DFT results

- trigonal PtSeTe (P3m1, no. 156), neutral tellurium vacancy (site 1 of 5), 45-site supercell, all Δμ = 0 relative to the elemental phases: r²SCAN+D3(BJ) defect formation energy 1.87 eV
- monoclinic AgGa2Al5 (C2/m, no. 12), neutral silver-on-aluminum antisite defect (site 4 of 4), 32-site supercell, all Δμ = 0 relative to the elemental phases: r²SCAN+D4+SOC (remark: doubtful: it includes the strain energy of another functional's geometry) defect formation energy -0.05 eV
- W3VS6Se2 (Imm2), neutral Se-on-W antisite (next to 6 S), 24-atom cell, from the pure elements: TM (remark: doubtful: it includes the strain energy of another functional's geometry) defect formation energy 4.70 eV
- hexagonal Nb2Se3Te (P-6m2, no. 187), neutral tellurium-on-selenium antisite defect (site 1 of 3), 36-site supercell, all Δμ = 0 relative to the elemental phases: PET-OMAD-S (machine-learned potential) (remark: doubtful: it includes the strain energy of another functional's geometry) defect formation energy 0.55 eV
- WTi7Si5Ge3 (Pm), neutral Ge vacancy (next to 2 Ge, 2 Si, 7 Ti and 1 W), 32-atom cell, from the pure elements: r²SCAN (remark: doubtful: it includes the strain energy of another functional's geometry) defect formation energy 1.66 eV
- trigonal CoCuSnBi (P3m1, no. 156), neutral interstitial bismuth, 36-site supercell, all Δμ = 0 relative to the elemental phases: HSE (remark: doubtful: it includes the strain energy of another functional's geometry) defect formation energy 1.81 eV
- cubic CuGa5O8 (F-43m, no. 216), neutral hydrogen interstitial, 28-site supercell, all Δμ = 0 relative to the elemental phases: r²SCAN defect formation energy 1.42 eV
- rhombohedral Y6VO12 (R-3, no. 148), neutral yttrium vacancy, 38-site supercell, all Δμ = 0 relative to the elemental phases: r²SCAN+rVV10 defect formation energy 13.64 eV
- Pd2ZnIn (Fm-3m), neutral Pd vacancy, 32-atom cell, from the pure elements: PET-OMAD-S (machine-learned potential) defect formation energy 1.01 eV
- cubic NbCo4Cu (F-43m, no. 216), neutral cobalt-on-copper antisite defect, 24-site supercell, all Δμ = 0 relative to the elemental phases: r²SCAN+rVV10 defect formation energy -0.07 eV
- monoclinic HfAsO4F (C2/m, no. 12), neutral fluorine vacancy, 28-site supercell, all Δμ = 0 relative to the elemental phases: HSE defect formation energy 5.08 eV
- MnNiSTe (R3m), neutral Te vacancy, 28-atom cell, from the pure elements: r²SCAN+rVV10 (remark: doubtful: the cells may be in different spin or electronic states, so their differences needn't come from the stated change) defect formation energy 2.93 eV
- tetragonal Pd4GeSe8 (I-4m2, no. 119), neutral germanium-on-selenium antisite defect (3-fold site), 26-site supercell, all Δμ = 0 relative to the elemental phases: r²SCAN defect formation energy 0.02 eV
- rhombohedral In3Ga4P7 (R3m, no. 160), neutral phosphorus-on-gallium antisite defect (site 1 of 4), 42-site supercell, all Δμ = 0 relative to the elemental phases: r²SCAN+D3(BJ) (remark: doubtful: it includes the strain energy of another functional's geometry) defect formation energy 2.97 eV
- Mg2Zn3Se3Te2 (Cm), neutral Te-on-Se antisite (site 3 of 3), 30-atom cell, from the pure elements: MACE-MPA-0 (machine-learned potential) defect formation energy 0.79 eV
- AgBrCl, neutral silver vacancy in a sheet, 36-site supercell, all Δμ = 0 relative to the elemental phases: r²SCAN defect formation energy 1.69 eV
- BaAg2Sn3 (P6/mmm), neutral Ba vacancy, 36-atom cell, from the pure elements: vdW-DF3-opt1 (remark: doubtful: it includes the strain energy of another functional's geometry) defect formation energy 3.01 eV
- orthorhombic Ti3Rh2NiGaAl2 (Amm2, no. 38), neutral nitrogen interstitial, 27-site supercell, all Δμ = 0 relative to the elemental phases: SG4 (remark: doubtful: it includes the strain energy of another functional's geometry) defect formation energy -0.32 eV
- tetragonal CsO4Br (I41/amd, no. 141), neutral bromine vacancy, 24-site supercell, all Δμ = 0 relative to the elemental phases: MACE-MPA-0 (machine-learned potential) defect formation energy -0.03 eV
- Y3Ni2Zn (P4/mmm), neutral Y vacancy (next to 8 Ni and 6 Y), 24-atom cell, from the pure elements: HSE (remark: doubtful: it includes the strain energy of another functional's geometry) defect formation energy 2.15 eV
- tetragonal ScSbO4 (I41md, no. 109), neutral scandium vacancy, 24-site supercell, all Δμ = 0 relative to the elemental phases: MS-B86bl (remark: doubtful: it includes the strain energy of another functional's geometry) defect formation energy 13.98 eV
- Y2BiTe (R-3m), neutral Te vacancy, 28-atom cell, from the pure elements: SevenNet-0 (machine-learned potential) defect formation energy 3.61 eV
- monoclinic Cu11Sb3 (Pm, no. 6), neutral copper vacancy (site 2 of 11), 28-atom simulation cell, Cu-rich chemical potentials: r²SCAN+SOC (remark: doubtful: it includes the strain energy of another functional's geometry) defect formation energy -0.15 eV
- Sr2Bi2O2Te3 (C2/m), neutral He interstitial, 27-atom cell, from the pure elements: GGA-PBEsol defect formation energy 0.75 eV
- tetragonal CaIr4Si2 (P42/mnm, no. 136), neutral iridium-on-calcium antisite defect, 28-site supercell, all Δμ = 0 relative to the elemental phases: HSE (remark: doubtful: it includes the strain energy of another functional's geometry) defect formation energy 4.24 eV
- NiZnGa (P42/mmc), neutral Ni vacancy, 24-atom cell, from the pure elements: r²SCAN defect formation energy 1.49 eV
- tetragonal BaScP (P4/nmm, no. 129), neutral scandium-on-barium antisite defect, 24-site supercell, all Δμ = 0 relative to the elemental phases: HSE (remark: doubtful: it includes the strain energy of another functional's geometry) defect formation energy 1.35 eV
- orthorhombic Al8P6AsSb (Amm2, no. 38), neutral aluminum vacancy (next to 1 As and 3 P), 32-site supercell, all Δμ = 0 relative to the elemental phases: DFT-LDA (remark: doubtful: it includes the strain energy of another functional's geometry) defect formation energy 4.55 eV
- Ta3NbW2C3 (P3m1), neutral Ta interstitial, 36-atom cell, from the pure elements: MS-PBEl (remark: doubtful: it includes the strain energy of another functional's geometry) defect formation energy 8.51 eV
- tetragonal PdRh2Se4 (I41/amd, no. 141), neutral rhodium vacancy, 28-site supercell, all Δμ = 0 relative to the elemental phases: r²SCAN defect formation energy 2.49 eV
- cubic CrAl (Fd-3m, no. 227), neutral chromium vacancy, 32-atom simulation cell, Cr-rich chemical potentials: optB88-vdW (remark: doubtful: it includes the strain energy of another functional's geometry) defect formation energy 1.94 eV
- monoclinic Sr2LaRh (Cm, no. 8), neutral interstitial lanthanum, 36-site supercell, all Δμ = 0 relative to the elemental phases: r²SCAN+SOC (remark: doubtful: it includes the strain energy of another functional's geometry) defect formation energy 0.94 eV